## Ir3Si4W (Cm)
r²SCAN results
formation energy: -0.54 eV/atom

## Ag2HfO5Rh (P63mc)
r²SCAN results
formation energy: -1.38 eV/atom

## F4FePd (P-3)
r2SCAN+U results
formation energy: -2.07 eV/atom

## chalcopyrite silver indium sulfide
r2SCAN+rVV10 results
formation energy: -0.55 eV/atom

## VSe (P63/mmc)
r2SCAN+rVV10 results
formation energy: -1.06 eV/atom

## BiS5Sb2 (C2/m)
r2SCAN+rVV10 results
formation energy: -0.28 eV/atom

## Ag3O3Sb (Cmc21)
r2SCAN+rVV10 results
formation energy: -0.83 eV/atom

## As3Cu2SrTa (C2)
r2SCAN+rVV10 results
formation energy: -0.55 eV/atom